GGA-PBEsol run on PrCd3 in Fm-3m, (110) surface finished: surface energy = 0.88 J/m2
r²SCAN run on (101) orthorhombic Ti4MnGaAl2 surface in No. 47 finished: surface energy = 1.94 J/m2
r²SCAN run on Be6In5Al7Si6N24 in P1, (010) surface (remark: may be polar) finished: surface energy = 1.95 J/m2
r²SCAN run on TaNb2 in I4/mmm, (102) surface finished: surface energy = 2.46 J/m2
r²SCAN+rVV10 run on NiTe in P4/nmm, (001) surface finished: surface energy = 0.31 J/m2
r²SCAN run on (110) tetragonal Na4CdOF4 surface in No. 139 finished: surface energy = 0.45 J/m2
GGA-PBEsol run on (010) orthorhombic Zr3O surface in No. 36 finished: surface energy = 1.98 J/m2
r²SCAN run on (110) tetragonal LuTaRu4Sn2 surface in No. 141 finished: surface energy = 2.09 J/m2
r²SCAN run on (11-20) trigonal Os2TaAl surface in No. 164 finished: surface energy = 3.00 J/m2
r²SCAN run on (10-1) triclinic Ca2Fe3RuSi4 surface in No. 1 finished: surface energy = 1.51 J/m2
r²SCAN run on (100) cubic Mn2TiSn surface in No. 225 finished: surface energy = 1.44 J/m2
r²SCAN run on (001) orthorhombic CaCr2S4 surface in No. 62 finished: surface energy = 0.95 J/m2
r²SCAN run on (10-10) trigonal Hf2Nb2Mn6GaAl surface in No. 164 finished: surface energy = 2.17 J/m2
r²SCAN run on (10-10) hexagonal ScHfFe6 surface in No. 187 finished: surface energy = 2.19 J/m2
r²SCAN run on (001) monoclinic Ca2TiTcO6 surface in No. 14 (remark: may be polar) finished: surface energy = 1.40 J/m2
r²SCAN run on tetragonal silver tetraiodozincate (Ag2ZnI4) in No. 82, (105) surface plane finished: surface energy = 0.16 J/m2